Formula & System & Theory & Remark & Free surface segregation energy, bulk TiSi₂ interstitial site → AlN fracture surface (negative when surface-bound) [eV] \\
\hline
interstitial C at the coincidence interface of C54 TiSi2(001) with N-terminated wurtzite AlN(000-1) & one solute atom per 0.79 nm², matched at 4:9 surface cells, rotated by 0.1°, AlN strained by 2.5% and 1.9%, with a the shortest axis and c the longest & DFT-r2SCAN & not checked against measurements; an idealized interface, with no sites tried inside the AlN; the fracture surfaces are metastable; the conductor would break within itself first; includes a transfer of charge that parted faces wouldn't have & -2.95 \\